| Formula | Space group | Functional | Result |
|---|---|---|---|
| alpha-Pb3V2O8 | C2 | r2SCAN | mean phonon frequency (Pb) 67 cm-1; mean phonon frequency (V) 408 cm-1; mean phonon frequency (O) 386 cm-1 |
| caesium zirconate (Cs₂ZrO₃) | Cmcm, orthorhombic | r2SCAN | mean phonon frequency (Cs) 68 cm-1; mean phonon frequency (Zr) 236 cm-1; mean phonon frequency (O) 356 cm-1 |